DFT results

La₈As₃Se₅ in R-3m / r²SCAN+rVV10 / imaginary part of the interband dielectric function at 3 eV 4.5 / imaginary part of the interband dielectric function at 5 eV 6.9
Sc₅Ru₄Zn in P4/mmm / r2SCAN / imaginary part of the interband dielectric function at 3 eV 13 / imaginary part of the interband dielectric function at 5 eV 13
Ba2SrRuO6 in Fm-3m / r2SCAN / imaginary part of the interband dielectric function at 0.5 eV 1.1 / imaginary part of the interband dielectric function at 0.75 eV 0.13 / imaginary part of the interband dielectric function at 1 eV 0.17 / imaginary part of the interband dielectric function at 1.25 eV 0.51 / imaginary part of the interband dielectric function at 1.5 eV 0.94 / imaginary part of the interband dielectric function at 2 eV 3.0
Ba₂InSn₃ in Cm / r2SCAN / imaginary part of the interband dielectric function at 0.5 eV 14 / imaginary part of the interband dielectric function at 0.75 eV 8.9 / imaginary part of the interband dielectric function at 1 eV 8.6 / imaginary part of the interband dielectric function at 1.25 eV 10 / imaginary part of the interband dielectric function at 1.5 eV 12 / imaginary part of the interband dielectric function at 2 eV 15
Ta₃W₂Rh in P4/mmm / r2SCAN / imaginary part of the interband dielectric function at 0.5 eV 65 / imaginary part of the interband dielectric function at 0.75 eV 62 / imaginary part of the interband dielectric function at 1 eV 55 / imaginary part of the interband dielectric function at 1.25 eV 44 / imaginary part of the interband dielectric function at 1.5 eV 37 / imaginary part of the interband dielectric function at 2 eV 33
Ca2Pd3GaAl4 in P-4m2 / r2SCAN / imaginary part of the interband dielectric function at 3 eV 4.9 / imaginary part of the interband dielectric function at 5 eV 5.6
Y₂Ag₂Al₃ in Cmcm / r2SCAN / imaginary part of the interband dielectric function at 3 eV 9.0 / imaginary part of the interband dielectric function at 5 eV 8.5
La₂AuGa₃Al₄ in P-4m2 / r2SCAN / imaginary part of the interband dielectric function at 0.5 eV 71 / imaginary part of the interband dielectric function at 0.75 eV 55 / imaginary part of the interband dielectric function at 1 eV 50 / imaginary part of the interband dielectric function at 1.25 eV 41 / imaginary part of the interband dielectric function at 1.5 eV 33 / imaginary part of the interband dielectric function at 2 eV 28